Calculated properties

We ran HSE06 on CsBaAs (P4/nmm) (on the lattice of CsBaP) and found that its computed energy band gap is 1.45 eV.
We ran r2SCANh+SOC on tetragonal Hg3ZnSe4 (I-42m, No. 121) (at the lattice parameters of CdHg3Se4) (remark: doubtful: the k-mesh, or the interpolation on it, may be too coarse) and found that its computed energy band gap is 0.21 eV.
When tetragonal ZnLiAsO4 (I-4, No. 82) is calculated with r2SCAN+rVV10, the computed energy band gap is 3.83 eV.
We ran LC-ωPBE on BeZn3S4 (P-43m) and found that its computed energy band gap is 8.96 eV.
When rhombohedral ZrSc2CaO6 (R3, No. 146) is calculated with HSE03, the computed energy band gap is 5.85 eV.
When β-WB (Cmcm, No. 63) (uniaxially strained by +1.2% along [010]) is calculated with r2SCAN+rVV10, the computed energy band gap is 0.00 eV. In experiments on unstrained WB (β, orthorhombic Bf CrB-type, Cmcm), the band gap is 0 eV (metallic, no gap).
When tetragonal Au3Nb (P4/mmm, No. 123) is calculated with vdW-DF3-opt2, the computed energy band gap is 0.00 eV.
We ran RS-DDH on hexagonal CdPbSSe (P6_3mc, No. 186) (P = 1 GPa) and found that its computed energy band gap is 1.69 eV.